Computed values

Formula & Space group & System & Functional & Remark & Magnetic moment [μB per atom] \\
\hline
NaVS$_{2}$ & R3m & +2% strain applied along the [11$\bar{2}$0] axis & DFT-LDA & not the ground state & 0.5 \\
MoCl$_{4}$ & Cmmm & - & HSE & - & 0.0 \\